amorphous SiO2 with 4.1 OH/nm², reaction O-H* + RuCp2 → O-Ru(C5H5)* + CpH (RuCp2 = bis(cyclopentadienyl)ruthenium) at a full inhibitor layer of butylphosphonic acid (bound by BuPO3H2 + OH* → PC4H10O3* + H2O; 3.4 per nm²), less one molecule per cell,, lateral cell area: 1.45 nm² by rev-vdW-DF2//r2SCAN+rVV10 (remark: not checked against measurements; an unconfirmed saddle; one patch of a glass that a learned potential made; the slab has a lower form) → ΔE‡ relative to the separated reactants 1.50 eV, transition-state energy relative to the adsorbed state 2.37 eV, shift of the transition-state energy by the inhibitor, inhibited less uninhibited surface, each at its best site 0.86 eV